{"formula": "TlInClBr", "sg": "P4mm", "case": "uniaxial strain ∥ [001]: -1%", "xc": "PET-OMat-S (machine-learned potential)", "energy difference ΔE with respect to the unstrained lattice [meV/atom]": 0.176, "uniaxial tensile stress (negative in compression) [GPa]": -0.173}
{"formula": "BN", "sg": "Fmm2", "case": "+2.4% biaxial strain in the (010) plane, other dimensions held", "xc": "GFN1-xTB (tight binding)", "energy difference ΔE with respect to the unstrained lattice [meV/atom]": 33.35, "average in-plane stress (tensile positive) [GPa]": 22.60}